compound	symmetry	case	functional	remark	result
ordered Cd₀.₃₇₅Zn₀.₆₂₅Te	R3m	-	PET-MAD-S 1.6 (machine-learned potential)	-	atomic volume 31 Å3/atom
Hf₃Co₆B₃Si₂Ge	Fmm2	-0.75% biaxial strain in the (001) plane	r²SCAN+rVV10+SOC	-	DOS within ~0.4 eV of E_F 0.430 states/eV per atom; total energy per atom referenced to zero strain 1.694 meV atom⁻¹; mean in-plane stress σ_∥ (positive = tensile) -3.186 GPa
Mn3NbFe2	P4/mmm	-	r²SCAN+SOC	-	DOS within ~0.2 eV of E_F 1.070 states/eV per atom; largest atomic spin magnetic moment 3.475 Bohr magnetons; max. abs. orbital moment on a single atom 0.042 Bohr magnetons
Li₃Zn	Fm3̄m	-	PBEsol	-	lattice parameter along the a axis 6.335 Å; density ρ 2.252 g/cm³; average nearest-neighbor distance ⟨d_NN⟩ 2.743 Å
LaLuP2	P4/mmm	-	PET-OMat-S (machine-learned potential)	-	ΔH_f -1.5 eV per atom
Al2Te3	I41md	-	mBJ+SOC	-	CBM effective mass 0.45 m_e
TaV₂Si₆	C222	-	SCAN	-	DOS within ~0.2 eV of E_F 0.449 states/eV per atom
PSnF₇	P1̄	-	rVV10	-	atomic volume 13 Å3/atom
BaSrCdLaTe₄	Imma	Imma order with 50% unlike pairs	SevenNet-0 (machine-learned potential)	-	ΔE relative to the P2/m configuration 0.173 meV atom⁻¹
LaAlS₃	R3̄c	-	PBEsol	doubtful: the cell is unstable against strain in DFT	c44 11.71 GPa; Poisson's ratio (Voigt–Reuss–Hill average) 0.400; aggregate compressional wave velocity V_P 5.093 km/s; polycrystalline transverse sound velocity 2.077 km/s; Debye temperature from elastic wave velocities 258.1 K
Mn₃Ga	Pmm2	-	MACE-MPA-0 (machine-learned potential)	-	shear modulus (VRH average) 55.98 GPa; Hill Young's modulus E_H 137.8 GPa; relative energy E_rel (reference: P63/mmc structure) 44.17 meV atom⁻¹; Poisson's ratio (Voigt–Reuss–Hill average) 0.231; aggregate compressional wave velocity V_P 4.496 km/s; polycrystalline transverse sound velocity 2.659 km/s
Ta₃VC₄	Pm3̄m	+1.6% uniaxial strain along [001]	r2SCAN	-	DOS within ~0.2 eV of E_F 0.443 states/eV per atom; total energy per atom referenced to zero strain 4.152 meV atom⁻¹; σ (uniaxial, tension positive) 8.227 GPa